Computed values

hydroxylated α-cristobalite SiO<sub>2</sub>(101) (single silanols, 4.9 OH/nm²), band of the Si-O stretch of O bonded to Hf and Si (mixed with the symmetric Hf-O stretch of O bonded to Hf and Si; the higher in wavenumber of 2 such; one mode per cell) at the reacting site after the step Hf-O-H* + SiCl4 → Hf-O-SiCl3* + HCl (earlier: HfCl4 binds at O-H and loses Cl as HCl, then H2O replaces the grafted group's Cl with OH, releasing HCl (three times)), 1.6 nm² surface cell
functional: PBEsol
remark: the product may have lower forms
⟨d⟩ of the stretching bonds: 1.618 Å

H/Si(001)-(2×1) (fully covered apart from the reacting sites), band of the Ge-Cl stretch of Cl bonded to Ge (one mode per cell) at the reacting site after the step SiH3Cl(g) → SiH3* + Cl* (at the two atoms of one dimer (bare Ge and bare Ge)), 2.4 nm² surface cell
functional: rev-vdW-DF2
remark: the product may have lower forms
⟨d⟩ of the stretching bonds: 2.218 Å